Computed values

scandium arsenate (I41md, #109); r2SCAN meta-GGA; cell volume per atom: 11 A^3/atom
NiTeSe5 (P1, #1); r2SCAN+rVV10; ρ_calc: 5.69 g/cm3; energy relative to competing phases: 89 meV per atom; cohesive energy (E_coh): 3.05 eV atom⁻¹; DOS at the Fermi level: 0.13 per eV per atom